First-principles data

bare Mo(110) slab, reaction Mo(CO)6 → Mo(CO)6* (between the inhibitors) at a full inhibitor layer of butylamine (bound by BuNH2 → C4H10N* + ½ H2; 5.9 per nm²), less one molecule per cell,, lateral cell area 1.54 nm², under 10 Pa of gas by transition-state theory on r²SCAN+rVV10 (remark: not checked against measurements; from a constrained structure, not a true saddle; the top may be a constrained point on the way into the layer; with estimated vibrations) -> log10(k_rev/s⁻¹) at 250 °C -31.5, log10 of the probability of reaction per gas-surface collision at 250 °C -16.6
amorphous SiO2 with 4.1 OH per nm², reaction [C4H9O3P]H* + MoO2Cl2 → [C4H9O3P]MoO2Cl* + HCl at a full inhibitor layer of butylphosphonic acid (bound by BuPO3H2 + OH* → PC4H10O3* + H2O; 3.4 per nm²), 1.45 nm² cell, gas at 10 Pa by transition-state theory on r²SCAN+rVV10 (remark: not checked against measurements; a chelated product may be lower; one patch of a glass that a learned potential made; the slab has a lower form; with estimated vibrations) -> log10(k_rev/s⁻¹) at 400 °C 12.2
Co native oxide surface model: wurtzite CoO(0001), 5.7 OH/nm², all bridging, reaction [C2H3O2]* + MoO2Cl2 → Cl* + [C2H3O2]MoO2Cl* at a full inhibitor layer of acetic acid (bound by AcOH + OH* → C2H3O2* + H2O; 5.7 per nm²), lateral cell area 1.40 nm², under 10 Pa of gas by transition-state theory on r²SCAN+rVV10 (remark: not checked against measurements; from a constrained structure, not a true saddle; in the adsorbed product the ligand only bridges to the surface; with estimated vibrations) -> log10(k_rev/s⁻¹) at 400 °C 10.1
bare Ru(0001) slab, reaction WCl5 → WCl3* + Cl* + Cl* (in which further bonds part too), lateral cell area 1.01 nm², under 10 Pa of gas by transition-state theory on rev-vdW-DF2//r²SCAN+rVV10 (remark: this method missed its lab check on sticking probabilities; other bonds change too) -> log10(k_rev/s⁻¹) at 250 °C 4.3